Calculated properties

compound; case; method; remark; result
OH-terminated amorphous HfO2 (6.7 OH nm⁻²); "reaction [C5H7O2]* + HfCpCl3 → Cl* + [C5H7O2]Hf(C5H5)Cl2* (HfCpCl3 = trichloro(cyclopentadienyl)hafnium) at a full inhibitor layer of acetylacetone (enol) (bound by Hacac + OH* → C5H7O2* + H2O; 3.3 per nm²), 1.19 nm² cell"; HSE06-D3(BJ)//r2SCAN+rVV10; "not checked against measurements; from a constrained structure, not a true saddle; one patch of a glass that a learned potential made; the true top may be higher"; TS energy relative to separated reactants 0.78 eV
TiN (100), bare; "bis(ethylcyclopentadienyl)ruthenium adsorbed on a full inhibitor layer of phenylphosphonic acid (bound by PhPO3H2 → PC6H6O3* + ½ H2; 4.5 per nm²), 1.78 nm² cell"; transition-state theory on r2SCAN+rVV10; "not checked against measurements; its electronic state is in doubt; with estimated vibrations"; "molecular desorption activation energy from the local Arrhenius slope at 250 °C 0.63 eV; log10 of the prefactor of molecular desorption in s⁻¹ at 250 °C 18.2; log10[k_des,mol (s⁻¹)] at 150 °C 10.8; log10[k_des,mol (s⁻¹)] at 250 °C 12.2"
amorphous SiO2 with 4.1 OH per nm²; "reaction O-H* + TiI4 → O-TiI3* + HI at a full inhibitor layer of (dimethylamino)trimethylsilane (bound by SiMe3(NMe2) + H* → SiC3H9* + C2H7N; 2.8 per nm²), 1.45 nm² cell, gas at 10 Pa"; transition-state theory on r2SCAN+rVV10; "not checked against measurements; one patch of a glass that a learned potential made; the slab has a lower form; with estimated vibrations"; "log10 of the net rate per site in s⁻¹ at 250 °C, ignoring competing reactions -20.9; log10 of the net rate per site in s⁻¹ at 400 °C, ignoring competing reactions -16.7; log10 of the net rate per site in s⁻¹ at 550 °C, ignoring competing reactions -14.0"
(0001) face of ruthenium with atomic oxygen adsorbed in one of every four hcp hollows (2×2 periodicity); "reaction Ru(EtCp)2 → C14H17Ru* + H* (by C-H scission, on the surface's metal atoms; Ru(EtCp)2 = bis(ethylcyclopentadienyl)ruthenium) at a full inhibitor layer of butanethiol (bound by BuSH → C4H9S* + ½ H2; 5.7 per nm²), 1.76 nm² cell, gas at 10 Pa"; transition-state theory on optB88-vdW//r2SCAN+rVV10; "not checked against measurements; from a constrained structure, not a true saddle; with estimated vibrations"; log10 k_fwd (k_fwd in s⁻¹, adsorbed reactant) at 250 °C -42.8